When YHfSbO6 (P-31c) is calculated with r²SCAN, the isochoric specific heat at 298 K is 0.351 J/(g K).
We ran r²SCAN on BiBO₃ (P2₁/c) and found that its highest phonon frequency is 1355 cm-1, its highest longitudinal phonon frequency at gamma is 1355 cm-1, its mean phonon frequency is 472 cm-1, its Debye temperature of the mean phonon frequency is 905 K, its widest phonon gap is 245 cm-1 and its zero point energy is 87.8 meV/atom.
When aluminate sodalite Al₆Cd₄O₁₂Te is calculated with r²SCAN, the electronic permittivity is 3.29, the ionic permittivity is 3.76, the refractive index is 1.81, the birefringence is 0.000, the reflectance below the gap is 0.084 and the electronic polarisability is 37.4 Å³ per formula unit.
We ran r2SCAN+rVV10 on Sr2SiSe2S2 (P21/m) (at 300 K) and found that its cubic forces at classical thermal displacements percent of harmonic is 18, its four phonon percent of heat carrying phonons scattering is 23 and its tunnelling percent of conductivity is 16.